Calculated properties

Ca3Pd2As4 (C2/m)
functional: DFT-LDA
N(E) within ~0.2 eV of EF: 0.329 states/eV per atom

Cr5V4 (110) (I4/mmm), film thickness 18.3 Å
functional: mBEEF
workfunction: 4.81 eV

In2Ga6As2Bi3Sb3 (C2)
functional: DFT (PBEsol)
InGa3AsSb3–InGa3AsBi3 mixing energy (Pmm2 endmembers as reference): 3.159 meV atom⁻¹

HMnNiO3 (Cmc21)
functional: r2SCAN meta-GGA
lattice parameter a: 2.854 Å
lattice parameter b: 14.56 Å
unit cell dimension c: 5.260 Å

HfSSe, V_Hf^0 (next to 2 S and 4 Se) in a sheet, 36 atoms/cell
functional: r2SCAN meta-GGA
ionisation energy: 6.30 eV

HfTa6Mo2 (C2/m)
functional: DFT (PBEsol)
bulk modulus K: 203 GPa

Zn2HgS3 (R3m), Cu_Zn (site 1 of 2), 1 out of 8
functional: WC
remark: doubtful: the moment doesn't fit the electron count, so bands are partly filled on this k-mesh
total spin moment per cell: 0.555 μB
highest spin moment of any atom: 0.144 μB

Sr3Mg2Al4 (C2/m), (010) surface, 4.8 Å film
functional: r2SCAN meta-GGA
N(E) within ~0.2 eV of EF: 0.520 states/eV per atom

Sn2TaS3Se3 (P3m1)
functional: r2SCAN+D3(BJ)
heat of formation: -0.66 eV atom⁻¹

RhLaAsO (100) (P4/nmm), film thickness 4.1 Å
functional: mBEEF
remark: doubtful: it includes the strain energy of another functional's geometry
surface energy: 0.94 J m⁻²

Ga2S2Te (Cc)
functional: r2SCAN meta-GGA
heat of formation: -0.66 eV atom⁻¹

Li2HgHF6 (C2/m)
functional: r2SCAN+SOC
N(E) within ~0.2 eV of EF: 0.317 states/eV per atom